DFT results

Task: estimate the r2SCAN+rVV10 result for a free-standing (100) slab of monoclinic (P21/c) HfO2 with 6 cation layers (2 Cl in place of one O, substitution density 1 per 27 Å² on each surface) (remark: not checked against measurements).
Answer: tensile (+) or compressive (−) surface stress along the cell's 5.18 Å axis 0.40 N/m, surface stress f_⊥ (perpendicular to the 5.18 Å cell edge, positive for tension) -1.51 N/m and magnitude of the surface shear stress along the 5.18 Å cell edge 0.59 N/m